Simulation summary

EAM (force field) predicts that FePtPdNi (space group Pmmm) (+2% biaxial strain in the (001) plane) has a strain energy of 4.852 meV atom⁻¹ and an average in-plane stress (σxx + σyy)/2 (tensile > 0) of 2.857 GPa.

rigid-ion Morse (force field) gives SrAl6ZrO12 (strontium aluminum zirconium oxide) (space group C2, monoclinic) ((100) biaxial strain, ε = -3%) a strain energy of 10.80 meV atom⁻¹ and an average in-plane stress (σxx + σyy)/2 (tensile > 0) of -5.255 GPa.